Computed values

Crystal & System & Functional & CBM depth below vacuum [eV] \\
\hline
tungsten ditelluride (WTe$_{2}$) & freestanding sheet & HSE06 hybrid DFT & 3.30 \\
6R-lead(II) iodide & freestanding sheet, 2 layers & PBE+D3(BJ) & 3.79 \\